Simulation summary

Compound & Space group & Functional & Net moment [μB per atom] \\
\hline
hexagonal Al$_7$C$_3$N$_3$ & No. 186 & r2SCAN & 0.0 \\
monoclinic YTiNbO$_6$ & No. 14 & r²SCAN+U & 0.0 \\
cubic BaIrAgH$_6$ & No. 216 & r2SCAN & 0.0 \\
triclinic TlTi$_8$Nb$_8$Sb$_7$O$_{48}$ & No. 1 & r2SCAN & 0.0 \\